tetragonal ordered HfSi0.5Ge0.5O4 (No. 119) by r2SCAN meta-GGA => volume 11.1 Å³ per atom
TlIO3 (R3m), neutral I vacancy, 45-atom cell, from the pure elements by r2SCAN+rVV10 => formation energy E_f 5.43 eV
Mg3AgIn12 (P4/mmm), Ga substituting for In (site 2 of 5), 8.33% Ga by r2SCAN meta-GGA => cell length a 4.574 Å, cell length c 17.99 Å, average bond length at the dopant site (12 nearest neighbors) 3.121 Å, per-atom volume change ΔV/V0 -1.899 %
rhombohedral RuAg2Br6 (No. 148) by r2SCAN+D3(BJ) => formation energy from the elements -0.58 eV/atom
rhombohedral IrFe3Si4 (No. 146) by DFT (PBEsol) => DOS within ~0.4 eV of EF 0.727 states/eV per atom, degree of spin polarisation around EF 5.34 %, maximum local spin moment 0.408 μB
tetragonal ordered Ta0.2Nb0.8 (No. 87) by OFR2 => DOS within ~0.2 eV of EF 1.499 states/eV per atom
ScOCl (Pmmn), sheet, 3 layers by HISS => ionization energy 9.94 eV
InAl3As3Sb (Cm), (010) surface, 10.4 Å film by vdW-DF-cx => EA 4.40 eV
tetragonal PdIrY2C (No. 123), neutral V(Pd), 40-atom supercell, elemental reference states by HSE06 hybrid DFT (remark: doubtful: it includes the strain energy of another functional's geometry) => formation energy E_f 1.73 eV
tetragonal InRu4Sc5 (No. 123) by HISS => DOS within ~0.2 eV of EF 0.410 states/eV per atom
tetragonal In4IrSc5 (No. 123) by r2SCAN meta-GGA => formation energy from the elements -0.69 eV/atom
HfZr5NbN7 (R3m), neutral Zr vacancy (site 2 of 5), 42-atom cell by DFT (PBEsol) => DOS within ~0.4 eV of EF 0.303 states/eV per atom
trigonal Pt2Sn2TaSe10 (No. 164), neutral Sn(Pt), 45-atom supercell, elemental reference states by r2SCAN+D3(BJ) => formation energy E_f -0.13 eV
monoclinic Zn2Hg3CdS6 (No. 8), neutral V(Hg) (site 1 of 3), 36-atom supercell, elemental reference states by DFT (PBEsol) => formation energy E_f 2.40 eV
cubic Al4Ag3Ni5Ti4 (No. 215) by r2SCAN meta-GGA => DOS within ~0.4 eV of EF 0.579 states/eV per atom
orthorhombic W6NbTa5 (001) surface (No. 71), 20.4 Å thick layer by DFT (PBEsol) => E_vac − EF 4.83 eV
tetragonal Au4MgSr2Ge3 (No. 115) by HSE06 hybrid DFT => DOS within ~0.4 eV of EF 0.328 states/eV per atom
monoclinic Ge4HfSnO8 (No. 10), neutral V(Ge) (site 2 of 2), 42-atom supercell by r2SCAN meta-GGA (remark: doubtful: the result may have an error that comes from the set-up or the analysis) => maximum local spin moment 0.144 μB
YNi4GaAl2 (R-3m) by SevenNet-l3i5 (machine-learned potential) => volume 14.5 Å³ per atom
Sr2Zn3As2O2 (I4/mmm), (100) surface, 4.1 Å film by r2SCAN meta-GGA => EA 2.46 eV
Ruddlesden-Popper Mn2Sr3O7 by HSE06 hybrid DFT (remark: not the ground state) => theoretical maximum bandgap in the neighbourhood of the Fermi energy 0.846 eV, theoretical highest occupied to lowest unoccupied eigenvalue gap 0.846 eV, maximum local spin moment 2.668 μB
Nb5V (C2/m), (010) surface, 20.4 Å film by r2SCAN meta-GGA (remark: doubtful: it includes the strain energy of another functional's geometry) => surface formation energy 2.11 J m⁻²
monoclinic Sn2ZrHf2S10 (No. 8), 2D sheet, 2 ML by r2SCAN+rVV10 => ionization energy 6.89 eV
tetragonal ordered MgSe0.5Te0.5 (110) surface (No. 123), 17.1 Å thick layer by DFT-LDA (remark: doubtful: it includes the strain energy of another functional's geometry) => surface formation energy 0.33 J m⁻²
monoclinic Ag5Au7 (No. 12) by PET-OMAD-S (machine-learned potential) => volume 16.8 Å³ per atom
MgCd2ZnTe4 (R3m), P substituting for Te (next to 1 Cd and 3 Zn), 1 in 16 by PET-OMat-S (machine-learned potential) => substitution energy E_sub 1.06 eV
Sr5TaSb3O15 (P3m1) by LAK (remark: doubtful: it includes the strain energy of another functional's geometry) => mixing enthalpy with respect to P-3m1 Sr5Ta4O15 and P-3m1 Sr5Sb4O15 -2.553 meV/atom
CoCr2SSe3 (P1), neutral Se vacancy (site 3 of 3), 28-atom cell by r2SCAN meta-GGA => DOS within ~0.4 eV of EF 0.381 states/eV per atom, degree of spin polarisation around EF -3.16 %, total spin moment per cell 1.114 μB, maximum local spin moment 3.240 μB
trigonal NiTi3Zr3Sb2 (No. 157) by r2SCAN+SOC => DOS within ~0.4 eV of EF 0.896 states/eV per atom
Ti5RhCo4 (P4/mmm), (110) surface, 8.3 Å film by BEEF-vdW => net spin moment 0.07 μB per atom
cubic AgPdYMg (110) surface (No. 216), 7.2 Å thick layer by r2SCAN+D3(BJ) => E_vac − EF 3.50 eV
monoclinic ordered PtSe1.8Te0.2 (No. 8), 2D sheet, 2 ML by DFT-LDA => theoretical Eg^dir 0.374 eV